PdAu2Te6 (P-31m, trigonal)
functional: r2SCAN+rVV10, from the Fermi surface
⟨ħω_p⟩: 6.20 eV